fergusonite LuTaO4 in C2/c, no. 15, substitutional Nb on the Lu site, 1 out of 4 by mTASK -> net spin magnetic moment per cell 2 μB, largest single-site spin moment (m_max) 1.621 μB
In4Ga2Te3Se3 in P3m1, neutral Ga-on-Se antisite (site 2 of 3), 36-atom cell by LDA (remark: doubtful: the moment doesn't fit the electron count, so bands are partly filled on this k-mesh) -> net spin magnetic moment per cell 0.750 μB, largest single-site spin moment (m_max) 0.214 μB
Ag2AsOF5 in Imm2, no. 44, substitutional N on the O site, 1 out of 4 by LDA -> net spin magnetic moment per cell 1 μB, largest single-site spin moment (m_max) 0.845 μB
Ba2LaRuO6 in R-3, no. 148, substitutional S on the O site, 1 out of 18 by r²SCAN (remark: not the ground state) -> net spin magnetic moment per cell 9 μB, largest single-site spin moment (m_max) 1.812 μB
BaFe2F8 in C2, no. 5, substitutional Cl on the F site (site 2 of 4), 1 out of 24 by PBEsol -> net spin magnetic moment per cell 0.000 μB, largest single-site spin moment (m_max) 3.942 μB
antifluorite Na2Se, substitutional P on the Se site, 1 out of 8 by PBEsol -> net spin magnetic moment per cell 1 μB, largest single-site spin moment (m_max) 0.304 μB
La2ScTaO7 in Imma, Cd substituting for Sc, 1 in 4 by r2SCAN+rVV10 -> net spin magnetic moment per cell 1 μB, largest single-site spin moment (m_max) 0.275 μB
wolframite InNbO4, substitutional Pd on the In site, 1 out of 4 by LDA -> net spin magnetic moment per cell 1 μB, largest single-site spin moment (m_max) 0.479 μB
InAlN2 in Cm, no. 8, neutral In monovacancy (site 3 of 3), 32-atom simulation cell by r2SCAN+D4 -> net spin magnetic moment per cell 3 μB, largest single-site spin moment (m_max) 0.648 μB
FeRhSe2 in P-4m2, no. 115, substitutional Te on the Se site, 12.5% Te doping by r2SCAN+D3(BJ) (remark: doubtful: the cells may be in different spin or electronic states, so their differences needn't come from the stated change) -> net spin magnetic moment per cell 13.55 μB
Sn3PtS7Te in R3m, no. 160, substitutional Nb on the Pt site, 1 out of 4 by SOGGA (remark: doubtful) -> net spin magnetic moment per cell 0.498 μB, largest single-site spin moment (m_max) 0.254 μB
CaZnAsH in R-3m, neutral Ca interstitial, 56-atom cell by r²SCAN (remark: doubtful) -> net spin magnetic moment per cell 0.488 μB, largest single-site spin moment (m_max) 0.019 μB
cubic MgO2, substitutional Ir on the Mg site, 1 out of 8 by WC -> net spin magnetic moment per cell 1 μB, largest single-site spin moment (m_max) 0.060 μB
Al5P3As2 in C2, no. 5, neutral P monovacancy (site 1 of 2), 30-atom simulation cell by r2SCAN+D3(BJ)-ATM -> net spin magnetic moment per cell 1 μB, largest single-site spin moment (m_max) 0.080 μB
Ba3Sc2WO9 in P-3m1, no. 164, neutral O monovacancy (next to 1 W), 30-atom simulation cell by PBEsol (remark: doubtful: the moment doesn't fit the electron count, so bands are partly filled on this k-mesh) -> net spin magnetic moment per cell 0.745 μB, largest single-site spin moment (m_max) 0.094 μB
H2VO3 in C2/c, no. 15, substitutional Ta on the vanadium site, 12.5% Ta doping by r²SCAN -> net spin magnetic moment per cell 8 μB, largest single-site spin moment (m_max) 1.046 μB